CdNi₄Pr in F4̄3m, No. 216 by r²SCAN -> real part of the relative permittivity at 633 nm -9.5, absorptive part ε2 of the complex permittivity for 633 nm light 22